Calculated properties

Crystal; Case; Theory; Remark; Nuclear quadrupole coupling constant C_Q of ⁷¹Ga [MHz]
amorphous In-Ga oxide (In:Ga = 1:5); "Ga atom (bonded to 5 O; 2.76 Å from the defect) (the higher in coupling of 2 such) at interstitial H (charge -1; as a hydroxyl; nearest metals Ga at 2.6 Å, Ga at 2.6 Å, Ga at 2.8 Å, Ga at 2.8 Å and In at 3.0 Å)"; LAK on r²SCAN geometries; "such values missed their lab check; a learned potential made the glass; the structure isn't a minimum in HSE06; metals trap two of the electrons, and in HSE06 such forms are almost never as stable as charge +1; includes a lasting rearrangement of the glass"; 9.4